Calculated properties

Compound  Space group  Case  measured  Theory  Remark  Result
GaCu$_2$AgSc$_4$  R-3m, #166  -  -  vdW-DF2  doubtful: it includes the strain energy of another functional's geometry  formation energy per atom -0.32 eV atom⁻¹
WTiO4  P21  (001) surface, 15.2 Å film  -  hybrid DFT (HSE06)  doubtful: it includes the strain energy of another functional's geometry  E$_{surf}$ 1.25 J m-2
Ga$_6$PSb$_5$  C2, #5  -  -  hybrid DFT (HSE06)  -  average distance from Sb to its 4 nearest neighbors 2.649 Å
Zr5CoPb3  P63/mcm  Au substituting for Co, 1 in 4  -  BEEF-vdW  doubtful: it includes the strain energy of another functional's geometry  substitution energy -0.24 eV
Ni$_4$Pd  C2/m, #12  -  -  SevenNet-l3i5 (machine-learned potential)  -  formation energy per atom 0.03 eV atom⁻¹
Rb4Hg2O  C2/m  (110) surface, 8.2 Å film  -  DFT (LDA)  -  average DOS within approximately ±0.2 eV of the Fermi level 0.502 states/eV per atom
NaSrAs  F-43m  (110) surface, 15.1 Å film  -  DFT (PBEsol)  -  E$_{surf}$ 0.56 J m-2
Y3RhZn2  P4/mmm  neutral Y vacancy (8-fold site), 24-atom cell  -  MS1  -  average DOS within approximately ±0.4 eV of the Fermi level 0.679 states/eV per atom
MgCa$_4$Te$_3$S$_2$  Imm2, #44  -  -  SevenNet-0 (machine-learned potential)  doubtful: the cell and its end members may not have kept one structure  ΔH$_{mix}$ relative to Ca$_4$MgS$_5$ (Immm) and Ca$_4$MgTe$_5$ (Immm) 52.49 meV atom⁻¹
hafnium diselenide  -  free-standing 2D crystal  -  DFT (PBEsol)  -  ionization energy 5.46 eV
Sr3CaS4  P4/mmm  -  -  r²SCAN+D3(BJ)-ATM  -  harmonic average of the effective mass of holes over crystal directions 0.555 m0
gamma-silver sulfide iodide  -  -  Ag3SI (β, Pm-3m): optical gap = 1.11 eV (298 K, annealed, photoacoustic spectroscopy)  hybrid DFT (HSE06)  -  computed largest energy gap near the Fermi level 1.612 eV; computed energy gap between occupied and unoccupied states 1.612 eV
Ir$_3$Hf$_2$Y$_2$  R-3m, #166  (10-11) facet, 11.7 Å thick  -  hybrid DFT (HSE06)  doubtful: it includes the strain energy of another functional's geometry  E$_{surf}$ 1.99 J m-2
chalcopyrite AgGaSe2  I-42d  Au substituting for Ga, 1 in 8  -  hybrid DFT (HSE06)  doubtful: it includes the strain energy of another functional's geometry  substitution energy 3.37 eV
Mg8LaZn4  I4/mmm  In substituting for Zn (site 1 of 2), 1 in 16  -  hybrid DFT (HSE06)  -  substitution energy -0.18 eV
MnNi6Ga  P4/mmm  Mo substituting for Mn, 1 in 4  -  DFT (PBEsol)  -  average DOS within approximately ±0.4 eV of the Fermi level 1.010 states/eV per atom; spin polarisation near the Fermi level 9.27 %; total spin moment per cell 13.85 μB; maximum spin magnetic moment on a single atom 3.061 μB